First-principles data

Task: estimate the DFT (PBEsol) result for Ga₂AlN₂As in P3m1.
Answer: lowest optical phonon at the zone centre (negative if imaginary) 58.55 cm⁻¹, resistivity from phonons at 300 K (in the basal plane) 58.38 μΩ cm, resistivity from phonons at 300 K (along c) 72.20 μΩ cm, electron-phonon coupling constant λ 0.669 and electrons' mean free path at 300 K 4.615 nm